First-principles data

Crystal, Symmetry, Theory, Result
Pd4AuZn3, P4/mmm, DFT (r2SCAN), colour CIELAB (L*) 80; colour CIELAB (a*) 2; colour CIELAB (b*) 2; colour CIELAB (C*) 3
La2N2S, "C2/c, monoclinic", DFT (r2SCAN), mean Bader basin volume (La) 20.3 Å³; mean Bader basin volume (N) 13.1 Å³; mean Bader basin volume (S) 29.1 Å³